DFT results

When Sn on Ga's site in hexagonal Ga2S3 (P61) (site 6a at 0.01 0.33 0) is calculated with r²SCAN with HSE06 band edges (remark: further charges may be stable), the zero phonon line (hole capture at charge -1) is 1.76 eV, the relaxation energy (hole capture at charge -1) is 0.74 eV, the emission peak if radiative (hole capture at charge -1) is 1.01 eV and the emission width at 300 K (hole capture at charge -1) is 0.47 eV. We ran HSE on monoclinic CuMg(SeO₄)₂(001) surface (P2₁/c, monoclinic) (terminated by O over O, Se, O and O, from the bulk band edges) and found that its ionization potential is 11.2 eV. We ran HSE on N on O's site in Sr4RhTaO8 (Cmmm) (site 8o at 0.25 0 0.25) and found that its transition level above valence band (+1/0) is 0.53 eV, its transition level below conduction band (+1/0) is 2.97 eV, its transition level above valence band (0/-1) is 0.91 eV and its transition level below conduction band (0/-1) is 2.59 eV. When the Mg_Bi defect in monoclinic bismuth telluride (C2/m, monoclinic) (4i site at (0.23, 0, 0.69), under the growth conditions most favorable for the defect) is calculated with r²SCAN+rVV10 with HSE06 band edges, the formation energy with Fermi level in mid gap is 0.64 eV. We ran r²SCAN with HSE06 band edges on the S_Cd defect in cubic Cd₃BeS₄ (P4̄3m, cubic) (at the allowed chemical potentials that minimize its formation energy) (remark: further charges may be stable) and found that its formation energy with Fermi level at valence band top (charge +4) is 1.20 eV, its formation energy with Fermi level at valence band top (charge +3) is 0.54 eV, its formation energy with Fermi level at valence band top (charge +2) is 0.43 eV, its formation energy with Fermi level at valence band top (charge +1) is 0.89 eV, its formation energy with Fermi level at valence band top (charge 0) is 1.72 eV and its formation energy with Fermi level at valence band top (charge -1) is 3.78 eV. We ran r²SCAN with HSE06 band edges on the Mg_Sb defect in wurtzite-derived Mg₂SbN₃ (Cmc2₁, orthorhombic) (remark: further charges may be stable) and found that its zero phonon line (hole capture at charge 0) is 1.49 eV, its relaxation energy (hole capture at charge 0) is 0.76 eV, its mean phonon energy (hole capture at charge 0) is 76 meV, its lower bound on the Huang Rhys factor (hole capture at charge 0) is 9.9, its classical barrier to nonradiative capture (hole capture at charge 0) is 0.18 eV and its emission peak if radiative (hole capture at charge 0) is 0.73 eV. When monoclinic lead diselenide(101̄) surface (C2/m, monoclinic) (terminated by Se over Se and Pb) is calculated with r²SCAN+rVV10, the outer atoms move out from slab middle (Se) is 0.11 Å. We ran r²SCAN on tetragonal Tb₂BiO₂(101) surface (I4/mmm, tetragonal) (terminated by a half-occupied layer of Bi over O) and found that its surface energy is 0.9 J/m². When paired Li-on-V and V-on-Li antisites in 1T-lithium vanadium disulfide (charge: 0) is calculated with r²SCAN, the energy to exchange two nearby atoms is 1.06 eV. We ran r²SCAN+rVV10 with HSE06 band edges on the N_Te defect in pyrite-type magnesium ditelluride (at the allowed chemical potentials that minimize its formation energy) and found that its formation energy with Fermi level at valence band top (charge 0) is 3.71 eV and its formation energy with Fermi level at valence band top (charge -1) is 3.76 eV. We ran r²SCAN+rVV10 on rhombohedral HgGa₄Sb₄Se (R3m, rhombohedral) and found that its energy above hull is 27 meV/atom, its cohesive energy is 2.91 eV/atom, its density is 6.09 g/cm³ and its formation energy with spin-orbit coupling is -0.234 eV/atom. When monoclinic Tl₃YS₃ (P2₁/m, monoclinic) is calculated with r²SCAN+rVV10, the nearest neighbours (Y–S) is 2.72 Å and the nearest neighbours (Tl–S) is 2.90 Å. We ran r²SCAN on monoclinic Ba₂ZnSi₂O₇(010) surface (C2/c, monoclinic) (terminated by 2 Ba over 2 O) and found that its surface energy is 0.8 J/m². We ran r²SCAN+rVV10 with HSE06 band edges on the As_S defect in rhombohedral gallium(II) sulfide (R3̄m, rhombohedral) and found that its transition level above valence band (0/-1) is 0.38 eV and its transition level below conduction band (0/-1) is 2.04 eV. We ran r²SCAN+rVV10 with HSE06 band edges on the C_P defect in rhombohedral CdInPS (R3m, rhombohedral) (at the allowed chemical potentials that minimize its formation energy) and found that its formation energy with Fermi level at valence band top (charge 0) is 3.37 eV and its formation energy with Fermi level at valence band top (charge -1) is 3.43 eV. We ran r²SCAN on hole self-trapping in orthorhombic calcium magnesium silicide (Pnma, orthorhombic) (remark: no self-trapped carrier was found) and found that its trapping energy is 0.00 eV.